Calculated properties

amorphous GaZnO_x (Ga/Zn = 5/1), O atom (bonded to 3 Ga; 3.74 Å from the defect) at interstitial H (charge +1; as a hydroxyl; nearest metals Ga at 2.4 Å, Ga at 2.4 Å, Ga at 2.5 Å, Ga at 2.9 Å and Zn at 3.1 Å) | r2SCAN (remark: such values missed their lab check; a learned potential made the glass) | quadrupole coupling C_Q of ¹⁷O 6.05 MHz | field-gradient asymmetry η 0.83
bixbyite indium oxide, N-Ti pair (N_O–Ti_In), charge +1, spin 1/2, on the In site with 6 O at a mean 2.19 Å, about C1 symmetry, nucleus: O with 3 In at 2.12 to 2.25 Å and 1 Ti at 2.14 Å, 2.58 Å from the atom with the most spin | PBEsol on HSE06 geometries (remark: this charge is never the stable one) | isotropic ¹⁷O hyperfine coupling a -25.0 MHz | axial ¹⁷O hyperfine coupling b (A∥ = a + 2b) -18.7 MHz | quadrupole coupling eQVzz/h of ¹⁷O -2.39 MHz | net spin on the atom (in its Voronoi cell) 0.117 electrons
reconstructed OH-terminated amorphous InGaZnO4, recoil ejection of Ga(OH) from the surface, centre-of-mass kick of 16.61 eV on Ga(OH) along the outward normal, anchored by 3 Ga-O bonds, Ga 2.48 Å under the highest atom, 1.16 nm² cell, 0 K, one trajectory, fragment defined as the kicked atoms plus attached ligands, excluding any that came off | r²SCAN molecular dynamics (remark: may be off, as the trajectory didn't conserve energy well; a learned potential made the glass) | rise of the departing fragment (at 82.23 fs) 3.53 Å | rise of the departing fragment (at 100.23 fs) 4.01 Å | rise of the departing fragment (at 121.23 fs) 4.53 Å | rise of the departing fragment (at 143.43 fs) 5.00 Å | rise of the departing fragment (at 172.35 fs) 5.52 Å | rise of the departing fragment (at 205.35 fs) 6.00 Å
one V adatom on free-standing monolayer h-BN with a Stone-Wales defect, at the first-order saddle point of the penetration path | r²SCAN+rVV10 (remark: the atom heals the defect) | deformation energy of the sheet 0.87 eV
0.5 ML O(3-fold hollow)/Mo(110)-(2×1), C atom (in C9H17N2Zr; bonded to 3 H and N; one of 4 alike) of reacted ZrCp(NMe2)3 (split into C9H17N2Zr (on Mo and O) and C2H6N (on Mo)), coverage 0.89 × 10¹⁴ cm⁻² | RPBE ΔSCF on r²SCAN+rVV10 geometries (remark: not checked against measurements; other products may be lower) | core-level C 1s binding-energy shift (relative to C bonded to 3 H and N in gaseous ZrCp(NMe2)3, after adding the adsorbate-free surface's work function) -0.63 eV
fluorinated bixbyite-phase Y2O3(111), surface F density 9.3 nm⁻², etch step *YF3 + *O + HF(g) + H2O(g) → *YF3-F + *O-H + H2O(g) (HF splitting its H-F bond over YF3 and O, with H2O as the proton's relay), 1.94 nm² surface cell | r²SCAN+rVV10 (remark: not checked against measurements; the surface has many forms, and lower ones may exist) | co-adsorption energy of both molecules before reaction (negative if bound) -1.60 eV | reaction energy (from the separated reactants to the separated products) -0.29 eV | reaction energy (from the separated reactants to the adsorbed products, before desorption) -1.17 eV
adsorbed Pt monomer on Cu(110) stretched biaxially by 3% | PBEsol (remark: the same calculation in r2SCAN+rVV10 missed its lab check on metal adatoms; the adatom is metastable, as it's lower once it enters or rearranges the surface) | adsorption energy from the free atom (negative if bound) -6.043 eV
Si dangling bond back-bonded to two C and one O near the SiO2/3C-SiC(001) interface, 0.8 Å into the 3C-SiC from interface 1, total charge +1, reaction: Si-H + H on an anion → bare Si + H2 | HISS + transition-state theory with a kT/h prefactor (remark: one path at one site in one model; a higher saddle may be missing; the same calculation in HSE06 missed its lab check) | log10 of the zero-point-corrected forward rate per second (at 125 °C) -2.9 | log10 of the zero-point-corrected forward rate per second (at 400 °C) 3.8 | log10 of the zero-point-corrected reverse rate per second (at 125 °C) -0.8 | log10 of the zero-point-corrected reverse rate per second (at 400 °C) 5.0
F/Ge(100) at a coverage of 3.1 nm⁻² (substrate initially bare with p(2×2) buckled dimers), recoil ejection of GeF from the surface, GeF group with 3 Ge–Ge bonds to the solid and its Ge at 1.67 Å below the outermost atom, launched as a whole with 5.666 eV along the outward normal, 1.28 nm² surface cell, T = 0 K, single trajectory | r²SCAN molecular dynamics | force pulling the GeF back (at 15.83 fs) 2.59 eV/Å | force pulling the GeF back (at 33.5 fs) 3.20 eV/Å | force pulling the GeF back (at 53.11 fs) 1.25 eV/Å | force pulling the GeF back (at 76 fs) 1.00 eV/Å | force pulling the GeF back (at 105.42 fs) 0.91 eV/Å | force pulling the GeF back (at 134.84 fs) 0.77 eV/Å
Si–N bond cleavage in SiF3-NHBH2 (a cluster model of SiBN) by HF together with H3O⁺ in aqueous solution, 3 extra explicit H2O, [preassociated etchant] = 1 M, associative mechanism | LC-ωPBE-D3(BJ)/SMD//B3LYP-D4 (remark: this method missed its lab check; ωB97M-V's Si-N barriers are far below those from measured etch rates) | Gibbs energy barrier at 25 °C (largest rise from the reactants or any minimum reached first) 59.7 kJ/mol | log10 of the Eyring rate per bond in s⁻¹ (25 °C, 1 mol/L of preassociated etchant) 2.3
(101)-oriented alpha-cristobalite SiO2 with 4.9 Q3 Si-OH surface sites per nm², band of the O-H stretch of OH bonded to Si (the lower in wavenumber of 2 such; one mode per cell) at the reacting site after the step O-SiMe3* + Al2Me6 → O-Al2Me5* + SiMe4 (earlier: SiMe3(NMe2) binds at O-H and loses NMe2 as HNMe2), cell area 1.6 nm² | PBEsol (remark: not checked against measurements; the product may have lower forms; rough, from few k-points) | infrared intensity (per cell, summed over both in-plane directions) 260 km/mol
thermal ALD of iridium on Ir(111) from (ethylcyclopentadienyl)(1,3-cyclohexadiene)iridium(I) with consecutive O2 and NH3 pulses, doses: 10 Pa for 2 s then 100 Pa for 10 s then 100 Pa for 10 s, with 5 s purges, chd: 1,3-cyclohexadiene | a mean-field microkinetic model on RPBE//rev-vdW-DF2 (worse than guessing on published processes) (remark: this model missed its lab check; the model has no sink for the precursor's carbon, so any that stays limits growth; etching; that may be false, as this functional puts deposition too far uphill; not yet steady; etching may be this functional's error) | net Ir growth per cycle (200 °C) -260 atoms/nm²
polar orthorhombic (Pca21) ZrO2 with Si on 3.12% of the cation sites and Ti on 3.12% of the cation sites, fully relaxed, single Zr30SiTiO64 SQS | r²SCAN+rVV10 (remark: not checked against measurements; the polar phase is strongly distorted) | Hill bulk modulus 203 GPa | Hill shear modulus 78 GPa
GaAs (gallium arsenide), N-Sn pair (N_As–Sn_Ga), charge 0, spin 1/2, about C3v symmetry, nucleus: Ga with 4 As at 2.46 Å, 10.39 Å from the atom with the most spin, mean of 3 alike | PBEsol on HSE06 geometries (remark: a mean over unlike nuclei or directions; the isotropic part lacks core polarization) | isotropic ⁶⁹Ga hyperfine coupling a 49.1 MHz | axial ⁶⁹Ga hyperfine coupling b (A∥ = a + 2b) 1.11 MHz
reaction Ta((CH3)3CN)(N(CH3)2)3(NH3)* → Ta((CH3)3CN)(HN(CH3)2)(N(CH3)2)2(NH2)* on N-terminated ε-TaN(10-11) | harmonic transition-state theory on rev-vdW-DF2 (remark: this method missed its lab check on barriers; a pose with a barely broken bond is lower; further bonds break past the saddle) | log10 of the forward rate constant in s⁻¹ (200 °C) 4.8 | log10 of the forward rate constant in s⁻¹ (300 °C) 6.4 | log10 of the forward rate constant in s⁻¹ (400 °C) 7.6
interstitial-type H defect near the boundary of non-crystalline Al2O3 on non-crystalline Si3N4, depth of 4.0 Å in amorphous Si3N4 from interface 2, 1 N neighbor(s) in charge state +1, 1 N neighbor(s) in charge state -1 | HSE06 (remark: one site in one model; the H stays a proton, with its electrons on the stack's own atoms) | net spin moment (charge state -1) 0.00 μB | length of the H atom's shortest bond, to N (charge state -1) 1.015 Å | intrinsic atomic orbital (IAO) charge of the H atom (charge state -1) 0.32 e
a-InGaZnO (In:Ga:Zn = 1:4:1), O atom (neighbours Ga at 1.83 Å (which has 4 O), Ga at 1.90 Å (4 O), Zn at 2.00 Å (4 O); 2.4 Å from the defect) at an O vacancy (charge +2; the missing O was bonded to 2 Ga and 1 Zn; nearest metals Ga at 2.3 Å, Zn at 2.4 Å, Ga at 2.6 Å, Ga at 3.5 Å and Ga at 3.6 Å) | HSE06 ΔSCF on r²SCAN geometries (remark: not checked against measurements; a learned potential made the glass; without the cell's charged background, about 0.2 eV higher per unit of positive charge) | core-level O 1s binding-energy shift (relative to its element's mean in the defect-free film) 0.67 eV
Al(CH3CH(CH2)CH3)2(C5H5)_ads → Al(CH3CH(CH2)CH3)2_ads + C5H5_ads on the Al-terminated Ni2Al3 (10-11) surface | rev-vdW-DF2 (remark: this method missed its lab check) | energy of the transition state relative to the gas-phase reactant -1.81 eV
Zr-N scission by H3PO4 at an oxidized Zr nitride surface (aqueous, cluster model Zr(OH)3-NHZr(OH)3), 3 additional explicit water molecules, 1 M etchant, pathway in which the metal first binds the incoming group | ωB97M-V/SMD//B3LYP-D4 (remark: this method missed its lab check; includes the metal's uptake of water; the metal may hold too few waters; forms with a further bridge, which can be much lower, were left out) | electronic energy of the second transition state relative to the separated reactants (Zr-N breaks) -230.5 kJ/mol
amorphous InGaO_x (In/Ga = 1/2), O atom (bonded to 1 In and 2 Ga; 2.82 Å from the defect) at interstitial H (charge +1; as a hydroxyl; nearest metals Ga at 2.4 Å, In at 2.8 Å, Ga at 2.8 Å, In at 3.0 Å and Ga at 3.1 Å) | LAK on r²SCAN geometries (remark: such values missed their lab check; a learned potential made the glass) | quadrupole coupling C_Q of ¹⁷O 5.00 MHz
O-site N near the a-HfO2/a-InGaZn4O7 interface, distance to interface 2 = 1.9 Å, in a-InGaZn4O7, nearest neighbors 1 × Ga, 1 × In, 2 × Zn | r2SCAN (remark: one site in one model; the glass itself may hold the carrier; a nearby site is lower; a lower state of another sort isn't counted; includes a wider rearrangement of the stack; not converged with the cell's size; the same calculation in HSE06 missed its lab check) | transition level above valence band of amorphous InGaZn4O7 (+5/-1) 0.87 eV
GaN(10-10) with every surface Ga capped by one NH2 and every surface N by one H, reaction N-H* + WF6 → N-WF5* + HF (first ligand exchange), 0.99 nm² supercell | r²SCAN+rVV10 (remark: other bonds change too) | length of the new W-N bond in the product 1.77 Å
HfZrO4 (HZO) in Pc, C-C pair (C_O–C_O), polar orthorhombic phase, Hf and Zr in alternate (001) planes, charge +1, spin 1/2, on the O site with 2 Hf and 2 Zr at a mean 2.19 Å and the O site with 2 Hf and 2 Zr at a mean 2.19 Å, about C1 symmetry, nucleus: O with 2 Hf at 2.11 to 2.24 Å and 2 Zr at 2.12 to 2.37 Å, 3.5 Å from the atom with the most spin | HSE06 (remark: this charge is never the stable one) | net p spin on the atom (in its PAW sphere) 0.015 electrons
monoclinic gallium oxide, Pb-for-Ga substitution, 6-fold O-coordinated Ga site, mean distance 2.00 Å, total magnetic moment 0 μB for q = +1 and 1 μB for q = 0 | HSE06 (remark: one charge is never the lowest (negative U); the host also self-traps holes; from an extrapolated curve; such barriers missed their lab check, and real ones can be far lower) | Marcus capture barrier (hole capture at charge 0) 1.10 eV